First-principles data

[DFT-r2SCAN] monoclinic Pm2CN2S2 (space group C2/m, #12): CBM effective mass = 1.10 m_0